Formula, Symmetry, Functional, Electron effective mass m* [m₀]
BaSrZnMoO₆, F4̄3m, PBEsol, 1.47
K₂LiIrCl₆, I4/m, PBEsol, 1.19
Bi₃SbSSeTe₄, Cm, r²SCAN+D3(BJ), 0.26
SrCaSn₂O₆, Imm2, r²SCAN+D3(BJ), 0.36
Al₄AsSb₃, P3m1, r2SCAN, 0.15
KNa2P, Fm-3m, LDA, 0.13
MgGaAlS₃Te, P1, PBEsol, 0.28
CaCdPH, P63mc, PBEsol+D3(BJ)-ATM, 0.43